compound  symmetry  theory  electronic permittivity by r2SCAN
MgGe3Se6  R3  r2SCAN  10.24
Ti2TaO2N3  Cmcm  r2SCAN  8.65